Computed values

compound; case; functional; remark; length of the W–H bond [Å]; shortest W-W bond distance [Å]; longest W-W bond distance [Å]
bare W(110); "surface W atom (bonded to H and 10 W; level with the adsorbate-free surface's top heavy atom; one of 4 alike) beside the adsorbed product of the step H2 → H* + H* (H2 dissociates at a bond to H), coverage 0.88 per nm²"; r²SCAN+rVV10; the product may have lower forms; 2.04; 2.69; 3.17